DFT results

crystal	space group	case	functional	AMSET hole mobility along the second-best axis at 300 K [cm²/(V s)]	ratio of POP to total scattering rate for holes in the pristine crystal at T = 300 K [%]	hole POP scattering rate at 300 K (undoped crystal) [per ps]	hole mobility at p = 10¹⁹ cm⁻³ and 300 K (AMSET) [cm²/(V s)]	AMSET electrical conductivity at 300 K for a hole concentration of 10¹⁹ cm⁻³ [S/cm]	peak p-type ZT at 300 K with an assumed lattice thermal conductivity
trigonal Mg2P2Se6	P-31m	temperature: 300, carriers: holes, doping: 19	r²SCAN	52	99	54.0	33	53	0.30